Ga5N2P2As (11-20) (No. 160), 7.2 Å thick film
functional: DFT-PBE
electron affinity: 4.1 eV

Mo3SSe3Te2, ultrathin sheet
functional: DFT-PBE
remark: doubtful
electron affinity: 3.8 eV

CdGePAs (R3m), (11-20) surface, 4.1 Å film
functional: DFT-PBE
electron affinity: 4.3 eV

IrTaS4 (No. 31), ultrathin sheet, 2-layer slab
functional: PBE0@PBE
remark: doubtful: the step to a band edge, which was taken from another method's bands, may not hold here
electron affinity: 4.7 eV

GaSe, neutral vacancy on the selenium sublattice in a sheet, with +2% equibiaxial in-plane strain applied to a 36-atom cell
functional: DFT-PBEsol
electron affinity: 4.7 eV

SiAs, sheet
functional: PBE+D3(BJ)
electron affinity: 3.7 eV

cubic AlN (110) (No. 216), 6.2 Å thick film
functional: HSE06@PBE
electron affinity: 2.9 eV
experiment: AlN (P63mc): electron affinity = 1.9 eV

CsKH2F4 (I422), (100) surface, 8.9 Å film
functional: HSE06@PBE
remark: doubtful: the cells may differ in a second way, such as a distortion that only some of them made, so their differences needn't come from the stated change
electron affinity: 0.9 eV

β-Si3N4 (0001) (No. 176), 4.4 Å thick film
functional: PW91
electron affinity: 4.7 eV
experiment: Si3N4 (amorphous): electron affinity = 2.1 eV

PbS, ultrathin sheet
functional: HSEsol
electron affinity: 2.8 eV

As2Se3, S substituting for Se (site 3 of 3) in a sheet, 1 in 18
functional: DFT-PBE
electron affinity: 4.5 eV

rock-salt PbSe (001), 15.5 Å thick film
functional: DFT (LDA)
electron affinity: 4.1 eV
experiment: PbSe (Fm-3m): electron affinity = 4.2 eV